Simulation summary

We ran RPBE//r2SCAN+rVV10 on the etch step (*Si)2GeF2 + HF(g) → (*Si)GeF3 + *SiH (HF breaking the Ge-Si back bond; once the site has reacted with 1 HF) on 2×1-reconstructed Si0.5Ge0.5(100) surface, one H per dimer atom (bonded neighbors of one Ge in the initial state: F (1.74 Å), F (1.76 Å), Si (2.39 Å), Si (2.39 Å), lateral cell area 1.22 nm²) (remark: r2SCAN+rVV10 missed its lab check on barriers; one random arrangement of the alloy) and found that its E(TS) − E(adsorbed state) is 1.90 eV, its energy of the transition state relative to the isolated reactants is 1.78 eV and its reverse activation barrier, Ea,rev is 1.67 eV.
We ran HSE06-D3(BJ)//r2SCAN+rVV10 with a CCSD(T) cluster correction on the etch step (*Si)Si(OH)3 + H2O(g) + NH3(g) → *SiH + NH3(g) + Si(OH)4(g) (H2O breaking the last Si-Si back bond, with NH3 as the proton's relay; once the site has reacted with 2 H2O) on H-Si(111) surface with each top Si atom singly terminated (simulation cell of 1.15 nm²) (remark: r2SCAN+rVV10 missed its lab check on barriers; a higher saddle may lie on the way) and found that its E_act (adsorbed reactants → TS) is 0.94 eV and its E(TS) − E(separated reactants) is 0.01 eV.
We ran HSE06-D3(BJ)//r2SCAN+rVV10 on the etch step (*O)Si(OH)3 + HF(g) → *OH + SiF(OH)3(g) (HF breaking the last Si-O back bond; once the site has reacted with 1 H2O) on low-quartz SiO2 (0001) surface covered with geminal silanols at 9.7 OH groups per nm² (simulation cell of 1.44 nm²) (remark: r2SCAN+rVV10 missed its lab check on barriers) and found that its E_act (adsorbed reactants → TS) is 1.25 eV, its E(TS) − E(separated reactants) is 0.96 eV, its backward barrier from the surface-bound products is 1.71 eV and its max(E_later − E_earlier) over all pairs of states on the reaction pathway, desorption included is 1.25 eV.
When the reaction [C5H7O2]* + Hf(OtBu)4 → OtBu* + [C5H7O2]Hf(OtBu)3 (Hf(OtBu)4 = tetrakis(tert-butoxo)hafnium) at a full inhibitor layer of acetylacetone (enol) (bound by Hacac + NH2* → C5H7O2* + NH3; 3.4 per nm²), less one molecule per cell, on a-Si3N4 surface bearing 4.3 NH2 groups and 4.3 NH groups per nm² (A = 1.16 nm² per cell) is calculated with optB88-vdW//r2SCAN+rVV10 (remark: not checked against measurements; crowded by its periodic images; from a constrained structure, not a true saddle; its edge-sharing tetrahedra may be unusually reactive; one patch of a glass that a learned potential made; the slab has a lower form), the surface reaction barrier starting from the adsorbed state is 4.79 eV.
When the reaction C4H10O3P* + H2 → BuPO3H2 + H* at a full inhibitor layer of butylphosphonic acid (bound by BuPO3H2 → PC4H10O3* + ½ H2; 5.4 per nm²) on bare W(110) surface (A = 1.48 nm² per cell) is calculated with rev-vdW-DF2//r2SCAN+rVV10 (remark: r2SCAN+rVV10 missed its lab check on layers' densities and losses), the surface reaction barrier starting from the adsorbed state is 1.38 eV, the apparent barrier (transition state vs. separated reactants) is 1.41 eV, the reaction energy from the separated reactants to the adsorbed products is 0.96 eV, the reaction energy between isolated reactants and isolated products is 2.45 eV, the energy of the separated products relative to the separated reactants, with surface annealing is 2.23 eV and the energy of desorption of the volatile product is 1.50 eV.
When the reaction O-MoF5* + H2O → O-MoF4(OH)* + HF (co-reactant's ligand exchange; following O-H* + MoF6 → O-MoF5* + HF; the grafted Mo is bonded to one O of the surface) on hydroxylated alpha-Al2O3 (0001) surface with 15.3 bridging OH groups per square nanometre (A = 1.37 nm² per surface cell) is calculated with HSE06-D3(BJ)//r2SCAN+rVV10 (remark: r2SCAN+rVV10 missed its lab check on barriers; the saddle may be that of another motion), the barrier height referenced to the adsorbed state is 0.84 eV, the apparent activation energy (TS relative to the separated reactants) is 0.16 eV and the backward barrier from the adsorbed products is 0.76 eV.
When the reaction SiMe2(NMe2)2 → C6H17N2Si* + H* (by C-H scission, on the surface's metal atoms; SiMe2(NMe2)2 = bis(dimethylamino)dimethylsilane) on bare TiN(100) (1.16 nm² cell) is calculated with optB88-vdW//r2SCAN+rVV10 (remark: r2SCAN+rVV10 missed its lab check on barriers), the surface reaction barrier starting from the adsorbed state is 1.60 eV and the apparent barrier (transition state vs. separated reactants) is 0.20 eV.